Simulation summary

CCSD(T)//ωB97X-D3(BJ) gives the gas-phase EI fragmentation pathway IrI(CO)2 + e⁻ → [IrI(CO)]⁺ + CO + 2e⁻ (remark: not checked against measurements) a thermodynamic threshold (T = 0 K) of 11.10 eV. DFT (r2SCAN) predicts that oxygen vacancy near the a-Al2O3/a-SiO2 interface (1.2 Å into the amorphous Al2O3 from interface 1, total charge +1, reaction: H in the O vacancy → the vacancy + H on a nearby anion) (remark: one path at one site in one model; an end point may not be fully relaxed; may include a change elsewhere in the stack; not checked against measurements) has an E_a (forward) of 2.45 eV, an activation energy for the reverse reaction, E_a,r of 0.76 eV and an energy of the final state relative to the initial state of 1.68 eV. HSE06//r2SCAN+rVV10 predicts that fluorinated bixbyite In2O3(111), with 3.4 bridging F per nm² (remark: a thin slab's edges, which may be those of its other face) has a VBM vs. vacuum of -7.94 eV and a vacuum-aligned conduction band minimum of -5.20 eV. HSE06 on r2SCAN geometries gives an O atom (bonded to 3 In at 2.04 to 2.10 Å) (the lower in coupling of 2 such) in amorphous InGaZnO_x (In/Ga/Zn molar ratio 10/1/1) (quenched sample no. 4, free of defects) (remark: such values missed their lab check; a learned potential made the glass) a ¹⁷O quadrupole coupling C_Q (eQV_zz/h) of 4.79 MHz. scalar-relativistic MP2 predicts that a neutral N atom interacting with a second neutral N atom in vacuum (energy: CM frame, scattering: classical, potential: repulsive part, state: lowest found) (remark: not checked against measurements) has a MTCS at 100 eV of 1.11 Å² and a MTCS at 300 eV of 0.630 Å². PBE0-D3(BJ)//ωB97X-D3(BJ) predicts that the gas-phase dissociation Sn(hmds) → Sn + hmds (hmds: bis(trimethylsilyl)amido) (remark: not checked against measurements; an atom's spin-orbit lowering may be too small) has a bond strength (BDE, 0 K) of 3.18 eV. ωB97M-V//ωB97X-D3(BJ) gives the gas-phase dissociative electron attachment e⁻ + nPrCHO → CH3CH2CH2CO + H⁻ (parent molecule: butanal) (remark: not checked against measurements) a thermodynamic threshold (T = 0 K) of 2.98 eV. DFT-PBEsol gives perovskite-type SrHfO3 in which gallium replaces 1 of the hafnium atoms and fluorine replaces 1 of the oxygen atoms in 8 formula units (most favorable arrangement found, cell and ions relaxed, space group P1, pseudo-cubic axes with a ≤ b ≤ c, monodomain fixed-strain response at 0 K) (remark: the same calculation in r2SCAN+rVV10 missed its lab check) a Tr(ε_static)/3 of 27.9, a total (electronic + ionic) dielectric constant along a of 26.6, a static dielectric constant along b of 26.5 and a static relative permittivity along the c axis of 30.6.